{"formula": "strontium hafnium zirconium oxide (Sr₂HfZrO₆)", "sg": "Fm-3m, no. 225", "xc": "DFT-r2SCAN", "lowest ω_opt(Γ) (< 0 if imaginary) [1/cm]": -174.1}
{"formula": "O3-ScNaO₂", "case": "-2.4% uniaxial strain along [0001]", "xc": "PET-MAD-S 1.6+D3(BJ) (machine-learned potential)", "lowest ω_opt(Γ) (< 0 if imaginary) [1/cm]": 198.4}
{"formula": "TiSi₂ (titanium disilicide)", "sg": "Immm, no. 71", "xc": "DFT-PBEsol", "lowest ω_opt(Γ) (< 0 if imaginary) [1/cm]": 222.1}
{"formula": "L12-ordered PtFe₃", "case": "+2% biaxial strain in the (001) plane", "xc": "DFT-PBE", "lowest ω_opt(Γ) (< 0 if imaginary) [1/cm]": 124.8}
{"formula": "hafnium tantalum niobium nitride (Hf₃Ta₂Nb₂N₇)", "sg": "R3m, no. 160", "xc": "PET-OMAD-S (machine-learned potential)", "lowest ω_opt(Γ) (< 0 if imaginary) [1/cm]": 42.70}
{"formula": "copper titanium oxide (CuTiO₂)", "sg": "R3m, no. 160", "xc": "DFT-PBEsol", "lowest ω_opt(Γ) (< 0 if imaginary) [1/cm]": -84.21}
{"formula": "NaLiTa2O4", "sg": "P-3m1", "xc": "DFT-PBE", "lowest ω_opt(Γ) (< 0 if imaginary) [1/cm]": 52.57, "mean high-frequency relative permittivity": 7.552, "orientationally averaged refractive index in the long-wavelength limit": 2.748}
{"formula": "zinc tin oxide (ZnSnO₂)", "sg": "P4mm, no. 99", "xc": "SevenNet-l3i5+D3(BJ) (machine-learned potential)", "lowest ω_opt(Γ) (< 0 if imaginary) [1/cm]": 136.2}